Calculated properties

Compound; System; Theory; Remark; Result
InGaZnO₄ in a low-density amorphous state at 5.53 g/cm³; O atom (neighbours Zn at 1.91 Å (which has 4 O), In at 2.05 Å (4 O), In at 2.25 Å (6 O), In at 2.52 Å (6 O)), defect-free, melt-quenched sample 6, broadened by 1 eV, energy scale aligned to the experimental peak of ZnO; r2SCAN with half a core hole; "such values missed their lab check; a learned potential made the glass"; "oxygen K-edge XAS onset (0.25 Mb cross-section threshold) 531.27 eV; O K-edge absorption centroid position in the 528–548 eV window 538.64 eV; energy of the 1st of 5 peaks in the oxygen K-edge X-ray absorption spectrum 533.3 eV; O K-edge XAS peak position (peak 2 of 5) 535.1 eV; position of the 3rd of 5 oxygen K-edge X-ray absorption peaks 537.2 eV; O K-edge NEXAFS peak position (4th of 5) 541.6 eV"
amorphous 1:1:2 indium-gallium-zinc oxide; mean spectrum of 8 random O atoms, defect-free, melt-quenched sample 7, broadened by 1 eV, energy scale aligned to the experimental peak of ZnO; LAK with a full core hole on r2SCAN geometries; "such values missed their lab check; a learned potential made the glass"; "oxygen K-edge XAS onset (0.25 Mb cross-section threshold) 531.95 eV; O K-edge absorption centroid position in the 528–548 eV window 538.64 eV; energy of the 1st of 2 peaks in the oxygen K-edge X-ray absorption spectrum 534.4 eV; O K-edge XAS peak position (peak 2 of 2) 537.8 eV"
amorphous GaZnO_x (Ga/Zn = 5/1); "O atom (of a hydroxyl; neighbours Ga at 1.87 Å (which has 5 O), Ga at 1.94 Å (5 O); H at 0.994 Å; 0.99 Å from the defect) at interstitial H (charge +1; as a hydroxyl; nearest metals Ga at 2.4 Å, Ga at 2.4 Å, Ga at 2.6 Å, Zn at 2.7 Å and Zn at 3.1 Å), 1 eV broadening, energies calibrated against the measured ZnO peak"; r2SCAN with half a core hole; "such values missed their lab check; a learned potential made the glass"; "oxygen K-edge XAS onset (0.25 Mb cross-section threshold) 534.50 eV; O K-edge absorption centroid position in the 528–548 eV window 540.95 eV; energy of the 1st of 2 peaks in the oxygen K-edge X-ray absorption spectrum 536.4 eV; O K-edge XAS peak position (peak 2 of 2) 541.1 eV"
amorphous 2:1:1 indium-gallium-zinc oxide; O atom (neighbours In at 2.08 Å (which has 6 O), In at 2.09 Å (6 O), In at 2.16 Å (6 O)), defect-free, melt-quenched sample 8, broadened by 1 eV, energy scale aligned to the experimental peak of ZnO; r2SCAN with half a core hole; "such values missed their lab check; a learned potential made the glass"; "oxygen K-edge XAS onset (0.25 Mb cross-section threshold) 531.27 eV; O K-edge absorption centroid position in the 528–548 eV window 538.19 eV; energy of the 1st of 2 peaks in the oxygen K-edge X-ray absorption spectrum 533.2 eV; O K-edge XAS peak position (peak 2 of 2) 540.2 eV"
amorphous Ga-Zn oxide (Ga:Zn = 2:1); "O atom (of a hydroxyl; neighbours Ga at 1.89 Å (which has 4 O), Ga at 2.14 Å (5 O); H at 0.979 Å; 0.98 Å from the defect) at interstitial H (charge +1; as a hydroxyl; nearest metals Ga at 2.3 Å, Ga at 2.6 Å, Ga at 2.7 Å, Ga at 3.1 Å and Ga at 3.3 Å), 1 eV broadening, energy scale calibrated to ZnO's measured peak"; r2SCAN with half a core hole; "such values missed their lab check; a learned potential made the glass; includes a lasting rearrangement of the glass"; "oxygen K-edge XAS onset (0.25 Mb cross-section threshold) 533.89 eV; O K-edge absorption centroid position in the 528–548 eV window 540.13 eV; energy of the 1st of 2 peaks in the oxygen K-edge X-ray absorption spectrum 536.8 eV; O K-edge XAS peak position (peak 2 of 2) 540.1 eV"
amorphous InGaO_x (In/Ga = 1/5); O atom (neighbours Ga at 1.83 Å (which has 4 O), Ga at 1.95 Å (5 O), Ga at 2.00 Å (4 O), In at 2.62 Å (6 O)), defect-free, melt-quenched sample 5, broadened by 1 eV, energy scale aligned to the experimental peak of ZnO; LAK with a full core hole on r2SCAN geometries; "such values missed their lab check; a learned potential made the glass"; "oxygen K-edge XAS onset (0.25 Mb cross-section threshold) 532.35 eV; O K-edge absorption centroid position in the 528–548 eV window 538.90 eV; energy of the 1st of 3 peaks in the oxygen K-edge X-ray absorption spectrum 535.0 eV; O K-edge XAS peak position (peak 2 of 3) 540.4 eV; position of the 3rd of 3 oxygen K-edge X-ray absorption peaks 543.1 eV"
amorphous 1:2:1 indium-gallium-zinc oxide; "O atom (neighbours Ga at 1.93 Å (which has 4 O), Ga at 1.93 Å (4 O), Zn at 1.99 Å (4 O), Zn at 2.20 Å (4 O); 2.36 Å from the defect) at an O vacancy (charge +2; the missing O was bonded to 1 In, 2 Ga and 1 Zn; nearest metals In at 2.2 Å, Ga at 2.3 Å, Ga at 2.3 Å, Zn at 2.4 Å and Ga at 3.2 Å), 1 eV broadening, energies calibrated against the measured ZnO peak"; r2SCAN with half a core hole; "such values missed their lab check; a learned potential made the glass; includes a lasting rearrangement of the glass"; "oxygen K-edge XAS onset (0.25 Mb cross-section threshold) 533.25 eV; O K-edge absorption centroid position in the 528–548 eV window 538.72 eV; O K-edge absorption peak energy (single peak) 536.8 eV"
amorphous 1:4:1 indium-gallium-zinc oxide; "O atom (of a hydroxyl; neighbours Zn at 1.90 Å (which has 4 O), Zn at 1.95 Å (4 O), Ga at 2.26 Å (5 O); H at 1.005 Å; 1.01 Å from the defect) at interstitial H (charge +1; as a hydroxyl; nearest metals Ga at 2.3 Å, Zn at 2.4 Å, Zn at 2.4 Å, Ga at 2.7 Å and Ga at 3.0 Å), 1 eV broadening, energies calibrated against the measured ZnO peak"; r2SCAN with half a core hole; "such values missed their lab check; a learned potential made the glass"; "oxygen K-edge XAS onset (0.25 Mb cross-section threshold) 533.99 eV; O K-edge absorption centroid position in the 528–548 eV window 540.65 eV; energy of the 1st of 3 peaks in the oxygen K-edge X-ray absorption spectrum 536.2 eV; O K-edge XAS peak position (peak 2 of 3) 540.8 eV; position of the 3rd of 3 oxygen K-edge X-ray absorption peaks 545.2 eV"
amorphous In-Zn oxide (In:Zn = 5:1); O atom (neighbours In at 2.11 Å (which has 4 O), In at 2.15 Å (6 O), In at 2.18 Å (5 O), In at 2.38 Å (6 O)), defect-free, quenched sample 1, 1 eV broadening, energy scale calibrated to ZnO's measured peak; LAK with a full core hole on r2SCAN geometries; "such values missed their lab check; a learned potential made the glass"; "oxygen K-edge XAS onset (0.25 Mb cross-section threshold) 531.85 eV; O K-edge absorption centroid position in the 528–548 eV window 538.33 eV; energy of the 1st of 2 peaks in the oxygen K-edge X-ray absorption spectrum 534.1 eV; O K-edge XAS peak position (peak 2 of 2) 536.4 eV"
amorphous Ga2O3; O atom (neighbours Ga at 1.79 Å (which has 4 O), Ga at 1.84 Å (4 O)), defect-free, quenched sample 6, 1 eV broadening, energy scale calibrated to ZnO's measured peak; r2SCAN with half a core hole; "such values missed their lab check; a learned potential made the glass"; "oxygen K-edge XAS onset (0.25 Mb cross-section threshold) 532.09 eV; O K-edge absorption centroid position in the 528–548 eV window 538.61 eV; energy of the 1st of 3 peaks in the oxygen K-edge X-ray absorption spectrum 535.2 eV; O K-edge XAS peak position (peak 2 of 3) 536.9 eV; position of the 3rd of 3 oxygen K-edge X-ray absorption peaks 539.0 eV"
amorphous GaZnO_x (Ga/Zn = 1/5); mean spectrum of 8 random O atoms, defect-free, melt-quenched sample 7, broadened by 1 eV, energy scale aligned to the experimental peak of ZnO; LAK with a full core hole on r2SCAN geometries; "such values missed their lab check; a learned potential made the glass"; "oxygen K-edge XAS onset (0.25 Mb cross-section threshold) 531.92 eV; O K-edge absorption centroid position in the 528–548 eV window 538.64 eV; energy of the 1st of 2 peaks in the oxygen K-edge X-ray absorption spectrum 534.4 eV; O K-edge XAS peak position (peak 2 of 2) 536.7 eV"
amorphous 3:2:1 indium-gallium-zinc oxide; O atom (neighbours Ga at 1.85 Å (which has 5 O), In at 2.08 Å (6 O), In at 2.15 Å (6 O)), defect-free, melt-quenched sample 7, broadened by 1 eV, energy scale aligned to the experimental peak of ZnO; LAK with a full core hole on r2SCAN geometries; "such values missed their lab check; a learned potential made the glass"; "oxygen K-edge XAS onset (0.25 Mb cross-section threshold) 531.25 eV; O K-edge absorption centroid position in the 528–548 eV window 538.63 eV; energy of the 1st of 3 peaks in the oxygen K-edge X-ray absorption spectrum 533.8 eV; O K-edge XAS peak position (peak 2 of 3) 539.2 eV; position of the 3rd of 3 oxygen K-edge X-ray absorption peaks 547.2 eV"
amorphous InZnO_x (In/Zn = 2/1); O atom (neighbours Zn at 2.18 Å (which has 4 O), In at 2.21 Å (6 O), In at 2.23 Å (5 O), In at 2.28 Å (6 O)), defect-free, melt-quenched sample 5, broadened by 1 eV, energy scale aligned to the experimental peak of ZnO; r2SCAN with a full core hole; "such values missed their lab check; a learned potential made the glass"; "oxygen K-edge XAS onset (0.25 Mb cross-section threshold) 531.17 eV; O K-edge absorption centroid position in the 528–548 eV window 538.19 eV; energy of the 1st of 3 peaks in the oxygen K-edge X-ray absorption spectrum 533.0 eV; O K-edge XAS peak position (peak 2 of 3) 538.1 eV; position of the 3rd of 3 oxygen K-edge X-ray absorption peaks 543.6 eV"
amorphous In-Zn oxide (In:Zn = 1:3); mean spectrum of 56 random O atoms, defect-free, 1 eV broadening, energy scale calibrated to ZnO's measured peak; r2SCAN with a full core hole; "such values missed their lab check; a learned potential made the glass"; "oxygen K-edge XAS onset (0.25 Mb cross-section threshold) 531.83 eV; O K-edge absorption centroid position in the 528–548 eV window 538.48 eV; O K-edge absorption peak energy (single peak) 534.4 eV"
amorphous In-Ga-Zn oxide (In:Ga:Zn = 3:1:2); mean spectrum of 56 random O atoms, defect-free, 1 eV broadening, energy scale calibrated to ZnO's measured peak; r2SCAN with half a core hole; "such values missed their lab check; a learned potential made the glass"; "oxygen K-edge XAS onset (0.25 Mb cross-section threshold) 531.56 eV; O K-edge absorption centroid position in the 528–548 eV window 538.66 eV; energy of the 1st of 2 peaks in the oxygen K-edge X-ray absorption spectrum 534.6 eV; O K-edge XAS peak position (peak 2 of 2) 537.4 eV"
amorphous InZnO_x (In/Zn = 1/2); "O atom (neighbours Zn at 1.86 Å (which has 3 O), Zn at 1.90 Å (4 O), Zn at 1.94 Å (4 O); 3.28 Å from the defect) at an O vacancy (charge 0; the missing O was bonded to 1 In and 3 Zn; nearest metals In at 1.3 Å, Zn at 1.7 Å, Zn at 2.4 Å, Zn at 2.6 Å and Zn at 3.5 Å), 1 eV broadening, energies calibrated against the measured ZnO peak"; r2SCAN with a full core hole; "such values missed their lab check; a learned potential made the glass"; "oxygen K-edge XAS onset (0.25 Mb cross-section threshold) 531.19 eV; O K-edge absorption centroid position in the 528–548 eV window 538.43 eV; energy of the 1st of 3 peaks in the oxygen K-edge X-ray absorption spectrum 536.7 eV; O K-edge XAS peak position (peak 2 of 3) 541.5 eV; position of the 3rd of 3 oxygen K-edge X-ray absorption peaks 545.4 eV"
amorphous GaZnO_x (Ga/Zn = 1/1); O atom (neighbours Ga at 1.92 Å (which has 4 O), Ga at 1.92 Å (4 O), Zn at 2.04 Å (5 O), Zn at 2.08 Å (4 O)), defect-free, melt-quenched sample 3, broadened by 1 eV, energy scale aligned to the experimental peak of ZnO; r2SCAN with half a core hole; "such values missed their lab check; a learned potential made the glass"; "oxygen K-edge XAS onset (0.25 Mb cross-section threshold) 533.23 eV; O K-edge absorption centroid position in the 528–548 eV window 539.04 eV; O K-edge absorption peak energy (single peak) 537.9 eV"